According to r2SCAN+D3(BJ)-ATM, trigonal SnGeSiO₆ (space group P312, trigonal) ((0001) biaxial strain, ε = -4.5%) has an energy relative to the unstrained cell of 70.69 meV/atom and a mean in-plane stress, positive in tension of -27.84 GPa.

At the SCAN level, SnSiO4 (space group Cmmm) (+2% uniaxial strain along [001]) shows a volume of 9.9 Å³ per atom.